First-principles data

compound, symmetry, case, method, surface formation energy [J/m2]
Ni₂Ru₅ (112̄0), R3̄m, 5.3 Å thick film, DFT-PBEsol, 3.00